crystal & system & theory & remark & ¹⁷O quadrupolar coupling constant C_Q [MHz] \\
\hline
InGaZnO$_{4}$ quenched into the amorphous state at 3 K ps⁻¹ & O atom (bonded to 3 In and 1 Ga; 2.85 Å from the defect) at an O vacancy (charge 0; the missing O was bonded to 2 In, 1 Ga and 1 Zn; nearest metals Zn at 1.5 Å, In at 1.9 Å, Ga at 2.1 Å, In at 3.0 Å and Ga at 3.6 Å) & HSE06 on r2SCAN geometries & such values missed their lab check; a learned potential made the glass; includes a lasting rearrangement of the glass & 2.38 \\